Calculations on phi-AgIn<sub>2</sub> (I4/mcm, tetragonal) (-1.5% uniaxial strain parallel to [001]) with HISS yield a computed bandgap of 0.00 eV. When unstrained AgIn2 (C16, I4/mcm) is measured, the band gap is 0 eV (a metal, no gap). Calculations on AuGaP<sub>2</sub>Se<sub>6</sub> (P-31c, trigonal) with HSE06+D3 yield a computed bandgap of 1.02 eV.